First-principles data

[TASK] KBrCl2 (space group R-3m): hole conductivity effective mass (directional harmonic mean) = 1.852 m_e
[r²SCAN] BaCu2Te2 (space group P-3m1): hole conductivity effective mass (directional harmonic mean) = 0.249 m_e
[HSE12] RbOsF6 (space group R-3m) (remark: doubtful): hole conductivity effective mass (directional harmonic mean) = 6.767 m_e
[rev-vdW-DF2] tetragonal ordered Cd0.8Zn0.2S (space group I-4m2, no. 119): hole conductivity effective mass (directional harmonic mean) = 0.281 m_e
[r²SCAN] monoclinic Tl2K2CsH5 (space group C2/m, no. 12): hole conductivity effective mass (directional harmonic mean) = 0.717 m_e
[r²SCAN] BaSrAsSbO6 (space group Cm) (remark: doubtful): hole conductivity effective mass (directional harmonic mean) = 1.036 m_e
[SG4] BaSr2CaSe3S (space group Pm): hole conductivity effective mass (directional harmonic mean) = 0.435 m_e
[TASK] orthorhombic ordered Sn0.25Si0.75O2 (space group Pmmm, no. 47): hole conductivity effective mass (directional harmonic mean) = 1.396 m_e
[GGA-PBEsol] tetragonal CaRb2Cl2Br2 (space group I4/mmm, no. 139): hole conductivity effective mass (directional harmonic mean) = 2.079 m_e, shear modulus (VRH average) = 8.80 GPa, isotropic Young's modulus in the Voigt–Reuss–Hill (VRH) scheme = 22.85 GPa, c11 = 45.43 GPa, c12 = 6.85 GPa
[r²SCAN] orthorhombic InB4N5 (space group Imm2, no. 44): hole conductivity effective mass (directional harmonic mean) = 1.027 m_e
[r²SCAN] rhombohedral SrBaRbO6I (space group R3, no. 146) (remark: doubtful): hole conductivity effective mass (directional harmonic mean) = 2.790 m_e
[LDA] Cd6Zn2SSe7 (space group P3m1): hole conductivity effective mass (directional harmonic mean) = 0.194 m_e
[GGA-PBEsol] Sr2CaBN3 (space group P4/mmm) (remark: doubtful): hole conductivity effective mass (directional harmonic mean) = 0.620 m_e
[vdW-DF-cx] Sr2AsBr (space group R-3m): hole conductivity effective mass (directional harmonic mean) = 0.562 m_e
[r2SCAN+D3(BJ)-ATM] tetragonal MoLiRbO4 (space group I-4, no. 82) (remark: doubtful): hole conductivity effective mass (directional harmonic mean) = 4.989 m_e
[GGA-PBEsol] tetragonal ZnCd2MgSe4 (space group P-42m, no. 111): hole conductivity effective mass (directional harmonic mean) = 0.251 m_e, shear modulus (VRH average) = 17.62 GPa, isotropic Young's modulus in the Voigt–Reuss–Hill (VRH) scheme = 47.63 GPa, c11 = 68.30 GPa, c12 = 46.53 GPa